Calculated properties

Compound; Symmetry; Case; Theory; Remark; Result
BaCaO2; Pnma; Y substituting for Ba, 1 in 8; r2SCAN meta-GGA; -; energy of substitution 0.42 eV
nickel vanadium oxide Ni3V2O8; Cmce, no. 64; nickel-site copper (site 2 of 2), 1 of 6 replaced; DFT (PBEsol); doubtful: two programs disagree under PBEsol; M_tot per cell 9 Bohr magnetons